Crystal & Symmetry & Case & Theory & Remark & Result \\
\hline
Ta$_{3}$Ge$_{2}$Si$_{4}$ & - & (001) thin film, thickness ≈ 13 Å, indexed as {0001} in the underlying hexagonal cell, Pt substituted for the outermost Si & PBE & - & electron work function 4.83 eV \\
Li$_{3}$AuS$_{2}$(010) surface & Ibam & 11.2 Å slab & HSE06@PBE & - & theoretical bandgap 2.81 eV \\
Sn$_{2}$GeCSi$_{8}$ & Cm & - & PET-OMat-S (machine-learned potential) & - & bulk modulus 68 GPa \\
ordered Hf$_{0.25}$Ti$_{0.25}$Zr$_{0.5}$O$_{2}$ & I$\bar{4}$2m & neutral missing zirconium atom (v$_{Zr}$), 24 atoms per supercell & PBEsol & - & total spin magnetic moment of the cell 4 μ_B; maximum atom-resolved spin moment 0.417 μ_B \\
ordered Hf$_{0.5}$Zr$_{0.5}$O$_{2}$(001) surface & P2$_{1}$ & 15.6 Å slab & WC & doubtful: it includes the strain energy of another functional's geometry & E$_{surf}$ 2.36 J/m2 \\
K$_{2}$TaSbO$_{6}$ & Fm$\bar{3}$m & nitrogen at the oxygen position (N$_{O}$), 1/24 substitution & r2SCAN+D3(BJ) & - & substitution energy E$_{sub}$ 5.36 eV \\
MnFe2 & Fmmm & (001) surface, 11.9 Å film & MEAM (force field) & - & E$_{surf}$ 2.31 J/m2 \\
Ti2NiPtSi2 & P-4m2 & - & TASK & - & harmonic mean of the directional hole effective masses 0.800 m_0 \\